DFT results

r²SCAN+rVV10 predicts that Fm-3m Au(111) on P63mc PbI2(0001) [4H polytype] has a shortest distance across of 3.13 Å and an interface dipole of 0.849 eV. DFT (PBEsol) gives B$_3$Mo$_8$Zr$_{18}$ [C2/m] a magnetic moment of 0.00 μB/atom. r²SCAN+rVV10 with HSE06 band edges gives the Fm-3m MgS (100)/P-3m1 Tm$_2$O$_2$S (01-11) heterointerface (remark: 4f levels left out) a valence offset (film less substrate) of 0.171 eV and a conduction offset (film less substrate) of -0.126 eV. r²SCAN+rVV10 with HSE06 band edges gives the I-42d AgAlS$_2$ (103)/R-3m Ba$_3$As$_2$O$_8$ (0001) heterointerface a valence offset (film less substrate) of 0.352 eV and a conduction offset (film less substrate) of -2.73 eV. a dielectric-dependent hybrid+SOC predicts that NaSbO$_3$/Sr$_{0.5}$Pb$_{0.5}$Hf$_{0.5}$Ti$_{0.5}$O$_3$, strained to SrTiO$_3$ (001) (remark: this method failed a lab check: barrier for electrons) has an electron barrier from the first layer into the second of 1.93 eV. r²SCAN+rVV10 with HSE06 band edges predicts that Pnma PbCl2(001) on Pmn21 Te2SO7(110), fit 4 has a valence offset (film less substrate) of 0.682 eV and a conduction offset (film less substrate) of 0.115 eV. r²SCAN+rVV10 gives monteponite (cadmium oxide) a calculated band gap of 0.08 eV. When CdO (Fm-3m) is measured, the optical gap is 2.1 eV (mostly optical gaps, may exceed electronic gap). r²SCAN+rVV10 gives PtO2 on MoSi2N4 a binding energy of 20.2 meV/Å², a spacing of 2.85 Å and an interface dipole of 0.146 eV.